| formula | space group | functional | remark | result |
|---|---|---|---|---|
| BaO₅Ti₂ | C2/m, #12 | DFT-r2SCAN | has imaginary modes | most imaginary phonon frequency -239 cm-1; highest phonon frequency 894 cm-1; highest longitudinal phonon frequency at gamma 889 cm-1 |
| Bi4MgS7 | Cm | r2SCAN+rVV10 | has imaginary modes | most imaginary phonon frequency -13 cm-1; highest phonon frequency 355 cm-1; highest longitudinal phonon frequency at gamma 355 cm-1 |
| Ac3O4Br | Cmcm | DFT-r2SCAN | has imaginary modes | most imaginary phonon frequency -9 cm-1; highest phonon frequency 538 cm-1; highest longitudinal phonon frequency at gamma 504 cm-1 |
| Ca₂CoIrO₆ | P1̄, #2 | r2SCAN+U | has imaginary modes | most imaginary phonon frequency -125 cm-1; highest phonon frequency 733 cm-1 |